1. low-density a-InGaZnO4 model with ρ = 5.24 g·cm⁻³, O atom (bonded to 2 Ga and 1 Zn; 3.46 Å from the defect) at interstitial H (charge +1; as a hydroxyl; nearest metals Ga at 2.4 Å, Ga at 2.5 Å, Ga at 2.5 Å, Ga at 2.6 Å and Zn at 2.8 Å): HSE06 on r2SCAN geometries (remark: such values missed their lab check; a learned potential made the glass) C_Q(¹⁷O) 5.86 MHz
2. amorphous InGaZnO_x (In/Ga/Zn molar ratio 3/2/1), O atom (bonded to 3 In at 2.03 to 2.09 Å), quenched structure 1, no defects: r2SCAN (remark: such values missed their lab check; a learned potential made the glass) C_Q(¹⁷O) 5.10 MHz, quadrupole asymmetry parameter η 0.23